Simulation summary

a-SiO₂ with an OH site density of 4.1 sites/nm², (dimethylamino)trimethylsilane adsorbed, lateral cell area: 1.45 nm² by transition-state theory on HSE06-D3(BJ)//r²SCAN+rVV10 (remark: not checked against measurements; one patch of a glass that a learned potential made; the slab has a lower form) => Arrhenius activation energy of molecular desorption (250 °C) 1.09 eV, log10 of the rate constant of molecular desorption in s⁻¹ (150 °C) 5.4, log10 of the rate constant of molecular desorption in s⁻¹ (250 °C) 7.9, log10 of the rate constant of molecular desorption in s⁻¹ (350 °C) 9.6, log10 of the rate constant of molecular desorption in s⁻¹ (450 °C) 10.8